Q: What does EAM (force field) give for Co3PtNi3 (R3m) (-2% uniaxial strain along [0001])?
A: The ΔE vs. the undeformed cell is 3.431 meV atom⁻¹ and the σ_uniaxial (tensile > 0) is -4.772 GPa.

Q: What does LDA give for ordered Ge0.875Sn0.125 (P3m1) (+3% biaxial strain parallel to (0001), zero out-of-plane strain)?
A: The ΔE vs. the undeformed cell is 20.04 meV atom⁻¹ and the average in-plane stress (tensile positive) is 4.287 GPa.